[r2SCAN+rVV10] hexagonal CdSe(11-20)/antiperovskite K3AuO(110), coincidence cell 2: work of separation per unit area = 0.307 J m⁻², shortest distance across the interface = 3.17 angstrom, interface dipole = 2.76 eV